DFT results

We ran HSE06 ΔSCF on r2SCAN+rVV10 geometries on a surface N atom (bonded to 2 Si, and to In of the adsorbate; 1.4 Å below the adsorbate-free surface's top heavy atom) beside the adsorbed product of the step N-H* + InMe3 → N-InMe2* + CH4 on NH2- and NH-covered beta-phase Si3N4(0001) (6.0 and 6.0 per nm², respectively) (coverage 0.67 per nm²) (remark: its lab check passed, but had no case like this; the product may have lower forms) and found that its N 1s core ionization energy (relative to the vacuum level of the surface with no adsorbate, calibrated using one experimental peak) is 399.71 eV and its ΔBE(N 1s) vs. the substrate peak is -0.73 eV.